unsupported (111) nanosheet comprising 5 cationic layers of m-Hf0.5Zr0.5O2 (P21/c), Hf and Zr in alternate planes, with 1 HF taken up on each face per 49 Å² cell / one-shot HSE06 on r2SCAN+rVV10 orbitals and geometries (remark: not checked against measurements; sensitive to the arrangement of H; the k-mesh can miss a band edge) / electron affinity (from the bulk band edge, mean of both faces) 2.97 eV
a free-standing (110) film of 7 cation layers cut from cubic (Fm-3m) HfO2, bare, held to its symmetry / one-shot HSE06 on r2SCAN+rVV10 orbitals and geometries (remark: not checked against measurements; keeps its phase only while its symmetry is held; the k-mesh can miss a band edge) / electron affinity (from the bulk band edge, mean of both faces) 0.85 eV
unsupported (100) nanosheet comprising 8 cationic layers of t-ZrO2 (P42/nmc), indexed on a 3.6 × 3.6 × 5.2 Å cell, with 3 HF taken up on each face per 37 Å² cell / one-shot HSE06 on r2SCAN+rVV10 orbitals and geometries (remark: not checked against measurements; it may have no barrier to the lower form; sensitive to the arrangement of H; only metastable; the k-mesh can miss a band edge) / electron affinity (from the bulk band edge, face with the higher vacuum level) 2.79 eV / electron affinity (from the bulk band edge, face with the lower vacuum level) 2.45 eV